Simulation summary

r²SCAN predicts that triclinic KYIn2I2Cl4 (P1, triclinic) (remark: doubtful: the cell and its end members may not have kept one structure) has an energy of mixing from KYIn2Cl6 and KYIn2I6 in the R3 structure of -1.149 meV/atom. r2SCANh predicts that triclinic KYIn2I3Cl3 (P1, triclinic) (remark: doubtful: the cell and its end members may not have kept one structure) has an energy of mixing from KYIn2Cl6 and KYIn2I6 in the R3 structure of -5.711 meV/atom.